First-principles data

Within optB88-vdW//r2SCAN+rVV10, the reaction Ti(NMe2)4 → Ti(NMe2)3* + NMe2* (Ti(NMe2)4 = tetrakis(dimethylamido)titanium) at a full inhibitor layer of bis(dimethylamino)dimethylsilane (bound by SiMe2(NMe2)2 → SiC6H17N2* + ½ H2; 1.9 per nm²), less one molecule per cell, on bare Ru(0001) surface (1.57 nm² cell) (remark: not checked against measurements; the inhibitors move aside, over an unknown barrier; the top may be a constrained point on the way into the layer) is found to have an ETS − E(separated reactants) of -0.16 eV and a shift of the transition-state energy by the inhibitor, inhibited less uninhibited surface, each at its best site of 2.12 eV.

Within rev-vdW-DF2//r2SCAN+rVV10, the reaction O-H* + Mo(PhEt)2 → O-Mo(PhEt)(PhEt·H)* (Mo(PhEt)2 = bis(ethylbenzene)molybdenum) at a full inhibitor layer of trimethoxy(propyl)silane (bound by Si(nPr)(OMe)3 + H* → SiC5H13O2* + CH4O; 2.8 per nm²) on amorphous SiO₂ surface bearing 4.1 OH groups per nm² (1.45 nm² cell) (remark: not checked against measurements; an unconfirmed saddle; one patch of a glass that a learned potential made; the slab has a lower form) is found to have an ETS − E(separated reactants) of 3.57 eV, a transition-state energy relative to the adsorbed state of 4.20 eV and a shift of the transition-state energy by the inhibitor, inhibited less uninhibited surface, each at its best site of 3.62 eV.